Simulation summary

Compound & Space group & Functional & Remark & Mixing energy relative to NbMo$_3$ and TaMo$_3$ in the Fm$\bar{3}$m structure [meV/atom] \\
\hline
TaNb$_2$Mo$_9$ & Immm & optB88-vdW & doubtful: it includes the strain energy of another functional's geometry & -0.211 \\